Calculated properties

Compound, Space group, Case, Method, Remark, Result
unsupported ultrathin film of rutile-phase SnO2 (P42/mnm) consisting of 5 cation planes parallel to (100), -, bare, one-shot HSE06 on r2SCAN+rVV10 orbitals and geometries, not checked against measurements, surface formation energy (mean of both faces) 1.34 J m⁻²; formation energy from the bulk rutile polymorph (P42/mnm) 508.9 meV per cation
gaseous SiCl(OMe)3, -, name: chlorotrimethoxysilane, ωB97M-V//ωB97X-D3(BJ), -, cation relaxation energy (E_relaxed − E_neutral geometry) -0.81 eV
aqueous Si-N bond rupture in the Si(OSiH3)2(OH)-NHSiH3 cluster model of Si oxynitride with F⁻ as the etching species, -, "3 further explicit waters, etchant at 1 mol/L, associative path", PBE0-D3(BJ)/SMD//B3LYP-D4, this method missed its lab check, "G_rel of the reactant complex (RC) at 25 °C, with the infinitely separated reactants set to zero 20.3 kJ/mol; relative Gibbs energy of TS1 (Si-F formation, 25 °C, separated reactants taken as zero) 44.9 kJ/mol; Gibbs energy change from the separated reactants to the first intermediate (adduct) at 25 °C 31.0 kJ/mol; ΔG of TS2 vs. separated reactants (H transfer, 25 °C) 64.3 kJ/mol; Gibbs free energy of the second intermediate (adduct) relative to the separated reactants at 25 °C 59.6 kJ/mol; free energy of the H-transfer transition state TS3 relative to the isolated reactants at 25 °C 59.9 kJ/mol"
Co at the Σ5 (001) twist grain boundary in fcc Rh, -, one solute atom per 0.72 nm², RPBE, only its sign in r2SCAN was checked against measurements, "Rice-Wang change in cleavage work per impurity atom (negative when embrittling), impurity at its minimum-energy site on either cleaved surface 0.09 eV"
one aluminum atom on free-standing monolayer 1H-WSe2 with one tungsten vacancy, -, "where it lands from above, in a periodic sheet of 80 atoms", HSE06+rVV10 on r2SCAN+rVV10 geometries, -, E_HOMO vs. vacuum level on the side with the atom -5.44 eV; lowest unoccupied molecular orbital (LUMO) energy with respect to the vacuum on the atom's side of the sheet -4.51 eV
bare Pt(111) surface, -, "one impact of a neutral 6.8 eV Xe atom, incident at 45° from the normal, on a line that passes 1.71 Å from Pt at the top and 0.47 Å from Pt at the top, slab at 0 K, depths below the host's highest atom, negative above it", r2SCAN molecular dynamics, "one trajectory, not a mean", increase in potential energy at t = 379.7 fs 0.84 eV
bare Ru(0001) surface, -, "bis(ethylcyclopentadienyl)ruthenium adsorbed on a full inhibitor layer of acetylacetone (enol) (bound by Hacac → C5H7O2* + ½ H2; 2.5 per nm²), 1.57 nm² cell", rev-vdW-DF2//r2SCAN+rVV10, not checked against measurements, "molecular E_ads, negative for exothermic adsorption -0.85 eV"
titanium monoaluminide, "P4/mmm, tetragonal", "O interstitial (O_i), most stable site, O next to 1 Al and 4 Ti, O taken from O2 gas", PBEsol on rescaled r2SCAN geometries, "not checked against measurements; run without spin, though r2SCAN would give the crystal moments", energy of solution ΔE_sol (ZPE not included) -3.73 eV; heat of solution with the ZPE correction calculated in r2SCAN -3.69 eV
"N_O substitutional defect near the amorphous SiO2–amorphous InGaZnO4 interface, model 2", -, 6.4 Å into the amorphous InGaZnO4 from interface 1, HSE06, one site in one model; a metastable level; a nearby site is lower; a lower state of another sort isn't counted; includes a wider rearrangement of the stack; this method missed its lab check, (+1/0) charge transition level above the a-InGaZnO4 VBM 1.62 eV
solid Ti(C9H7)(NMe2)Cl2 (C9H7 has SMILES c1cc[c-]2cccc2c1), -, "molecular crystal, space group P212121, 4 formula units per primitive cell", rev-vdW-DF2, -, mean Ti-Cl bond length 2.286 angstrom; mean Ti-N bond length 1.881 angstrom; mean Ti-C bond length 2.378 angstrom; nearest Cl–H distance between neighboring molecules 2.78 angstrom; nearest Cl–C distance between neighboring molecules 3.36 angstrom; nearest C–H distance between neighboring molecules 2.90 angstrom
T-phase (P42/nmc) ZrO2 (100) film with 8 layers of metal ions and vacuum on both sides, -, "indexed on a 3.6 × 3.6 × 5.2 Å cell, with 2 H2O taken up on each face per 37 Å² cell", LDA on r2SCAN+rVV10 geometries, "the same calculation in r2SCAN+rVV10 missed its lab check; rough, as the bare film leaves this phase", ΔE_ads per H2O vs. the bare slab (exothermic if negative) -1.625 eV
Cl atom elimination from SbHCl2 upon gas-phase electron capture to leave the SbHCl⁻ anion, -, -, ωB97M-V//ωB97X-D3(BJ), not checked against measurements, 0 K thermochemical threshold energy 1.63 eV
the gas-phase reaction SiMe → Si + Me, -, -, a collision-limit estimate on r2SCAN-D4//PBE0-D3(BJ), not checked against measurements, log10 of an upper bound on the high-pressure rate constant in s⁻¹ at 200 °C -14.8; log10 of an upper bound on the high-pressure rate constant in s⁻¹ at 300 °C -9.4; log10 of an upper bound on the high-pressure rate constant in s⁻¹ at 400 °C -5.6
baddeleyite-type hafnium dioxide, -, "C interstitial (C_i), charge -1, spin 1/2, about C1 symmetry, nucleus: O with 1 C at 1.43 Å and 3 Hf at 2.10 to 2.28 Å, 1.43 Å from the atom with the most spin", DD-PBE0 on HSE06 geometries, this charge is never the stable one, isotropic ¹⁷O hyperfine constant A_iso -14.8 MHz; anisotropic ¹⁷O hyperfine coupling constant b (A∥ = a + 2b) -24.4 MHz; electric quadrupole interaction constant eQV_zz/h of O-17 -4.93 MHz; spin-up minus spin-down electron count in the atom's Voronoi cell 0.138 electrons
sphalerite-structure AlN:Yb (8.33 at.% of cations), -, "stress-free, one quasi-random Al44Yb4N48 cell", HSE06 on r2SCAN+rVV10 geometries, not checked against measurements, E − E_wz 65.2 meV per formula unit
fully passivated Ge(100)-2×1 with one OH on each dimer atom along one side of the row and one H on each along the other, -, "band of the rock of CH2 bonded to C and N (mixed with the rock of CH3 bonded to C; rock of CH3 bonded to N; the higher in wavenumber of 2 such; 2 modes per cell) at the reacting site after the step O-H* + Hf(NEtMe)4 → O-Hf(NEtMe)3* + HNEtMe, 1.3 nm² cell", PBEsol, "not checked against measurements; the product may have lower forms; rough, from few k-points", in-plane infrared intensity I_x + I_y per cell 31 km/mol
charge-compensated Y/Ti co-doped polar orthorhombic ZrO2 (Pca2_1) with Y on 6.25% and Ti on 3.12% of cation sites and vacancies on 1.56% of O sites, -, "stress-free, one quasi-random Zr29Y2TiO63 cell, lowest unconstrained path found for polarization reversal in 32 formula units", r2SCAN+rVV10, not checked against measurements, switching barrier E_b 16.4 meV per formula unit
a regular O atom near the interface of amorphous HfO2 on amorphous In3GaZn2O8, -, "1.7 Å into the amorphous In3GaZn2O8 from interface 1, total charge +1, reaction: O-H → H on another O, sought towards the channel's middle", HSE06 + transition-state theory with a kT/h prefactor, one path at one site in one model; not checked against measurements, log10 of the forward rate constant (s⁻¹) from the ZPE-corrected barrier at 125 °C 4.5; log10 of the forward rate constant (s⁻¹) from the ZPE-corrected barrier at 400 °C 8.2
alpha-titanium, "P63/mmc, hexagonal", "Ge–vacancy pair (GeTi–VTi), in the lowest form on its migration path", r2SCAN, a rival form or path lies close; the same calculation in PBEsol missed its lab check, Ω_rel -10.9 Å³
non-crystalline Si3N4 with surface concentrations [NH2] = 4.3 nm⁻² and [NH] = 4.3 nm⁻², -, "etch step (*N)2SiF2 + HF(g) + H2O(g) → (*N)SiF3 + *NH + H2O(g) (HF breaking the Si-N back bond, with H2O as the proton's relay; once the site has reacted with 1 HF), at the Si that starts bonded to F at 1.59, F at 1.61, N at 1.73 and N at 1.75 Å, whose 1.73 Å bond breaks, 1.16 nm² cell", r2SCAN+rVV10, "not checked against measurements; a better way to the gas may need less; its edge-sharing tetrahedra may be unusually reactive; one patch of a glass that a learned potential made; one site of one small amorphous model; the surface is metastable, as it has a lower form", desorption energy E_des of the volatile product 0.57 eV
α-quartz silicon dioxide, "P3221, trigonal", "B–B defect pair (BSi–BSi), charge -1, C1 symmetry, local vibrational mode: the 2nd highest of 3, shared by the defect's B and B, in a phonon gap", PBEsol at r2SCAN's lattice, "its lab check passed, but had no case like this; may lie within the host's longitudinal optical band", harmonic frequency ω 875 cm^-1
isolated Li⁰–B⁰ atom pair, -, "lowest electronic state found, classical scattering by the repulsive part of the potential, by centre-of-mass energy", scalar-relativistic Hartree-Fock, not checked against measurements, transport cross-section σ_tr at E = 100 eV 0.737 Å²; transport cross-section σ_tr at E = 300 eV 0.305 Å²; transport cross-section σ_tr at E = 1000 eV 0.0871 Å²; transport cross-section σ_tr at E = 3000 eV 0.0209 Å²
W(100) with one top-layer W atom replaced by Ta, -, -, rev-vdW-DF2, "this method missed its lab check on pure metals; a whole plane shifted sideways, so it may depend on the slab's size", "substitutional formation energy E_form (Ta supplied by solid tantalum, W removed to solid tungsten) -0.67 eV; segregation energy relative to the equivalent site 4.6 Å below the surface (negative if this site is favored) -0.41 eV"
Ta in place of one Ir atom in the top plane of the Ir(100) surface, -, -, BEEF-vdW on rescaled rev-vdW-DF2 geometries, "the same calculation in rev-vdW-DF2 missed its lab check on pure metals; the real surface reconstructs, unlike this one", "substitutional formation energy E_form (Ta supplied by solid tantalum, Ir removed to solid iridium) -1.46 eV; segregation energy relative to the equivalent site 3.8 Å below the surface (negative if this site is favored) 0.45 eV"
gas-phase ion-pair formation e⁻ + PMe2 → PMe⁺ + CH3⁻ + e⁻, -, -, B2GP-PLYP-D3(BJ)//ωB97X-D3(BJ), not checked against measurements, 0 K thermochemical threshold energy 11.68 eV
clean (110) surface of NiAl, -, "Cl atom (bonded to Al of the surface; one of 4 alike) of intact adsorbed SnCl4, coverage 1.08 per nm²", RPBE ΔSCF on r2SCAN+rVV10 geometries, "its lab check passed, but had no case like this; partly dissociated, with a bond stretched by over 18%; at best metastable, as a reacted form is lower", Cl 2p3/2 core-level binding energy relative to E_F (calibrated against one experimental peak) 198.13 eV
alpha-quartz germanium oxide, "P3121, trigonal", Ga substituting for Ge (GaGe), r2SCAN, the spin is unsure, "number of unpaired electrons in the +3 charge state 2; number of unpaired electrons in the 0 charge state 1; number of unpaired electrons in the -1 charge state 0.0; local magnetic moment on the Ga atom in charge state +3, within its PAW sphere 0.00 μ_B"
Sc–O bond cleavage in Sc(OH)F(H2O)-OSc(OH)2(H2O) (a cluster model of Sc2O3) by HF together with H3O⁺ in aqueous solution, -, "3 further explicit waters, etchant at 1 mol/L, its parts already together, a path on which the metal first binds the new group", ωB97M-V/SMD//B3LYP-D4, "this method missed its lab check; includes the metal's uptake of water; the metal may hold too few waters; forms with a further bridge, which can be much lower, were left out", "ΔE_el(separated reactants → reactant complex) -249.1 kJ/mol; electronic energy of the first transition state (Sc-F bond formation) relative to the separated reactants -245.1 kJ/mol; electronic energy of the pre-cleavage intermediate bearing a new non-water ligand on the metal, referenced to the free reactants -300.9 kJ/mol; electronic energy of the second transition state (Sc–O bond breaking) with respect to the isolated reactants -241.6 kJ/mol; electronic energy ΔE of the product complex referenced to the free reactants -260.9 kJ/mol"
amorphous In-Ga-Zn oxide (In:Ga:Zn = 3:1:2), -, "Zn atom (bonded to 4 O; 2.32 Å from the defect) at interstitial H (charge +1; as a hydroxyl; nearest metals Zn at 2.3 Å, Zn at 2.4 Å, In at 2.6 Å, In at 2.6 Å and In at 2.8 Å)", LAK on r2SCAN geometries, such values missed their lab check; a learned potential made the glass, ⁶⁷Zn quadrupolar coupling constant C_Q -12.6 MHz
dipolar dissociation (DD) channel e⁻ + Ge(O)H → O⁻ + [GeH]⁺ + e⁻ (gas phase), -, -, CCSD(T)//ωB97X-D3(BJ), not checked against measurements, 0 K thermochemical threshold energy 10.95 eV
dissociative electron capture by gaseous InBr3(C2H4) to give InBr2(C2H4) + Br⁻, -, -, CCSD(T)//ωB97X-D3(BJ), not checked against measurements, 0 K thermochemical threshold energy 0.07 eV
cleavage of the Si–Si bond in the Si cluster model Si(OH)3-SiH3 by aqueous F⁻, -, "4 further explicit waters, etchant at 1 mol/L, associative path", r2SCAN-D4/SMD//B3LYP-D4, this method missed its lab check, Gibbs free energy of the product complex relative to the separated reactants at 25 °C -95.7 kJ/mol